Calculated properties

| Formula | System | Functional | Remark | BDE(0 K) [eV] |
|---|---|---|---|---|
| the gas-phase dissociation HfCl3(OSiMe3) → HfCl3 + OSiMe3 | - | B2GP-PLYP-D3(BJ)//ωB97X-D3(BJ) | not checked against measurements | 6.36 |
| gas-phase dissociation SnH2(NHMe2) → SnH2 + HNMe2 | - | B2GP-PLYP-D3(BJ)//ωB97X-D3(BJ) | not checked against measurements | 1.09 |
| reaction Cu(NH3)(g) → Cu(g) + NH3(g) | - | CCSD(T)//ωB97X-D3(BJ) | not checked against measurements | 0.58 |
| the gas-phase dissociation TaMeCl3 → TaCl3 + CH3 | - | B2GP-PLYP-D3(BJ)//ωB97X-D3(BJ) | not checked against measurements; a ground state's spin is unsure | 2.84 |
| the gas-phase dissociation Mo(NtBu)Br → MoBr + NtBu | - | ωB97M-V//ωB97X-D3(BJ) | not checked against measurements | 4.44 |
| vapor-phase elimination of atomic F from C2F5Cl to give CF3CFCl | parent molecule: chloropentafluoroethane | ωB97M-V//ωB97X-D3(BJ) | not checked against measurements | 4.98 |
| LaCl2(NCO) → LaCl2 + NCO (gas phase) | - | PBE0-D3(BJ)//ωB97X-D3(BJ) | not checked against measurements | 5.16 |
| Mo(CO)(NH3) → Mo(CO) + NH3 (gas phase) | - | B2GP-PLYP-D3(BJ)//ωB97X-D3(BJ) | not checked against measurements | 1.16 |
| gas-phase dissociation GaMe(iBu) → GaMe + iBu | - | PBE0-D3(BJ)//ωB97X-D3(BJ) | not checked against measurements | 1.32 |
| gas-phase dissociation InMeEt → InEt + CH3 | - | r2SCAN-D4//ωB97X-D3(BJ) | not checked against measurements | 1.14 |
| gas-phase dissociation tBu-dad → (CH3)3CNCHCNC(CH3)3 + H | parent molecule: 1,4-di-tert-butyl-1,4-diazabutadiene | B2GP-PLYP-D3(BJ)//ωB97X-D3(BJ) | not checked against measurements | 3.98 |
| the gas-phase dissociation Ir(PH3) → Ir + PH3 | - | r2SCAN-D4//ωB97X-D3(BJ) | not checked against measurements; includes a large, rough spin-orbit shift | 2.28 |
| the gas-phase dissociation GeHCl2 → GeCl2 + H | - | CCSD(T)//ωB97X-D3(BJ) | not checked against measurements | 1.29 |
| vapor-phase elimination of atomic F from InFBr2 to give InBr2 | - | PBE0-D3(BJ)//ωB97X-D3(BJ) | not checked against measurements | 4.28 |
| gas-phase dissociation InMe(dmae) → InMe + dmae | dmae: 2-dimethylaminoethoxo | B2GP-PLYP-D3(BJ)//ωB97X-D3(BJ) | not checked against measurements | 2.50 |
| gas-phase dissociation GaMe2(NCO) → GaMe(NCO) + CH3 | - | CCSD(T)//ωB97X-D3(BJ) | not checked against measurements | 3.26 |
| the gas-phase dissociation MgCl(OiPr) → MgCl + OiPr | - | ωB97M-V//ωB97X-D3(BJ) | not checked against measurements | 4.12 |
| the gas-phase dissociation Al(CH2Ph)Cl2 → AlCl2 + CH2Ph | - | r2SCAN-D4//ωB97X-D3(BJ) | not checked against measurements | 2.71 |
| gas-phase dissociation Sn(O)Me2 → Sn(O)Me + CH3 | - | CCSD(T)//ωB97X-D3(BJ) | not checked against measurements | 2.43 |
| reaction Au(NH3)(g) → Au(g) + NH3(g) | - | ωB97M-V//ωB97X-D3(BJ) | not checked against measurements | 0.46 |
| gas-phase dissociation ZrF2(NMe2)2 → ZrF(NMe2)2 + F | - | ωB97M-V//ωB97X-D3(BJ) | not checked against measurements | 6.74 |
| gas-phase dissociation WF5(NHtBu) → WF4(NHtBu) + F | - | B2GP-PLYP-D3(BJ)//ωB97X-D3(BJ) | not checked against measurements | 4.42 |
| gas-phase dissociation IrCp(CO)(py) → IrCp(CO) + pyridine | py: pyridine | ωB97M-V//ωB97X-D3(BJ) | not checked against measurements; a ground state's spin is unsure | 1.79 |
| vapor-phase elimination of atomic Cl from SnCl2Br to give SnClBr | - | CCSD(T)//ωB97X-D3(BJ) | not checked against measurements | 1.82 |
| the gas-phase dissociation Mo(CO)(N2) → Mo(N2) + CO | - | r2SCAN-D4//ωB97X-D3(BJ) | not checked against measurements; a ground state's spin is unsure; a ligand is only loosely held, with no true bond | 1.65 |
| gas-phase dissociation Si(OMe)3(OtBu) → Si(OMe)2(OtBu) + OCH3 | - | PBE0-D3(BJ)//ωB97X-D3(BJ) | not checked against measurements | 5.03 |
| gas-phase dissociation Ni(C2Me2)(CO)2 → Ni(CO)2 + MeC≡CMe | C2Me2: 2-butyne | r2SCAN-D4//ωB97X-D3(BJ) | not checked against measurements | 1.84 |
| the gas-phase dissociation ZrF(OH)3 → Zr(OH)3 + F | - | CCSD(T)//ωB97X-D3(BJ) | not checked against measurements | 6.71 |
| gas-phase dissociation Sn(acac) → Sn + acac | acac: acetylacetonato | r2SCAN-D4//ωB97X-D3(BJ) | not checked against measurements; an atom's spin-orbit lowering may be too small | 3.61 |
| Ni(CO)2(OH2) → Ni(CO)2 + H2O (gas phase) | - | r2SCAN-D4//ωB97X-D3(BJ) | not checked against measurements | 0.70 |
| gas-phase dissociation SiMe3I → SiMe2I + CH3 | - | ωB97M-V//ωB97X-D3(BJ) | not checked against measurements | 3.96 |
| the gas-phase dissociation MoO2(OMe)2 → MoO(OMe)2 + O | - | CCSD(T)//ωB97X-D3(BJ) | not checked against measurements; some of this molecule's thresholds have a large triples correction; a ground state's spin is unsure | 6.60 |